Computed values

[r2SCAN with HSE06 band edges] amorphous HfO₂/Ni₃In interface (remark: a learned potential made the glass; doubtful): Schottky barrier to the valence band = 3.709 eV
[r2SCAN+rVV10 with HSE06 band edges] tetragonal AuBr(001) on hexagonal CaIn₂P₂(101̄0): VBO (AuBr − CaIn₂P₂) = -0.92 eV, CBO (AuBr − CaIn₂P₂) = 0.44 eV
[r2SCAN+rVV10] TiSi₂(001) (C54 type) with a TiAl(101) overlayer: equilibrium interfacial distance d0 = 2.13 Å
[r2SCAN+rVV10 with HSE06 band edges] scheelite-structured LiYF₄(112) with a Bi(0001) overlayer: Schottky barrier to the conduction band = 4.14 eV
[r2SCAN+rVV10] orthorhombic Co₂Si(001) on a hexagonal AlN(112̄0) substrate (remark: this method failed a lab check: work of separation): work of separation = 2.18 J m-2
[r2SCAN+rVV10] Cmcm Sr3Sn2O7(100) on R-3m NaHoS2(10-14): work of separation = 1.41 J m-2, shortest nearest-neighbour distance across the interface = 2.27 Å, interfacial dipole = -2.68 eV
[r2SCAN+rVV10] Nb(100)/single-layer WS₂ contact (remark: the sheet didn't stay whole): rigid work of separation = 2.386 J m-2, monolayer–substrate separation = 2.177 Å, contact work function = 3.653 eV, shift of the vacuum level caused by the 2D overlayer = 0.853 eV
[r2SCAN] ErAu on SiGe(001): specific interfacial energy = 0.11 J m-2
[r2SCAN] Pd contact on Si(111): specific interfacial energy = -4.49 J m-2
[r2SCAN+rVV10 with HSE06 band edges] Sn(100) on Al2O3(100) (β-gallia structure): Schottky barrier to the conduction band = 2.77 eV
[r2SCAN+rVV10] I-42d CdGeAs2(110) on P21/c La2Si2O7(001): work of separation = 0.63 J m-2, shortest nearest-neighbour distance across the interface = 1.89 Å, interfacial dipole = 0.44 eV
[r2SCAN+rVV10] cubic Fe(110) on a cubic Co₂MnSi(110) substrate: work of separation = 5.45 J m-2, shortest nearest-neighbour distance across the interface = 2.41 Å, junction contact potential = 0.32 eV
[r2SCAN with HSE06 band edges] AuCu₃ contact on AlN(101̄0) (remark: this method failed its lab check): Schottky barrier to the conduction band = 2.99 eV, Schottky barrier to the valence band = 2.62 eV
[r2SCAN+rVV10] hexagonal Zr₂InN(0001) on a tetragonal TiAl₃(112) substrate: work of separation = 3.74 J m-2, shortest nearest-neighbour distance across the interface = 2.73 Å, junction contact potential = 0.33 eV
[r2SCAN+rVV10] P42/nmc HfO2(001), distorted by relaxation, on Fm-3m ZrN(100) (remark: this method missed its lab check): total (electronic + ionic) out-of-plane dielectric constant of the film = 18.6
[r2SCAN] (0001)-oriented Ti₅Si₃ contact on (111)-oriented silicon, with bismuth substituted for silicon at the interface, 0.65×10¹⁴ per cm² (remark: a nearly equal site gives another shift; the contact is strongly strained; the reference site may not be converged; an idealized interface; this method failed its lab check): E(impurity at interface) − E(impurity in bulk Si) = -1.12 eV, interface segregation energy with respect to a bulk-like site in Ti₅Si₃ = -1.08 eV